[MACE-MPA-0 (machine-learned potential)] scandium lutetium sulfide (ScLuS3) (space group R-3c): lowest optical phonon at the zone centre (negative if imaginary) = -184.3 cm⁻¹
[PBEsol] titanium molybdenum nitride (Ti4MoN5) (space group R-3m), [0001] axis strained uniaxially by +1.5%: volume = 9.5 Å³ per atom